{"formula": "Al2 As1 Ga2 N3", "sg": "P3m1", "xc": "PBE", "lattice parameter a [Å]": 3.304, "unit cell dimension c [Å]": 11.47}
{"formula": "Al4 Pd1 Zn1", "sg": "R-3m", "xc": "PBEsol", "lattice parameter a [Å]": 4.159, "unit cell dimension c [Å]": 20.56}
{"formula": "In1 N2 Sc1", "sg": "Cm", "xc": "PBEsol", "lattice parameter a [Å]": 14.10, "cell length b [Å]": 3.234, "unit cell dimension c [Å]": 6.441, "volumetric mass density [g/cm³]": 6.544, "avg. NN distance rNN [Å]": 2.246, "conventional unit-cell parameter β [degrees]": 103.2}
{"formula": "AuInSn", "case": "(110) film, about 9 Å thick", "xc": "PBE", "lattice parameter a [Å]": 4.760, "cell length b [Å]": 12.61, "avg. NN distance rNN [Å]": 2.858, "vertical distance between the top and bottom atoms [Å]": 7.541}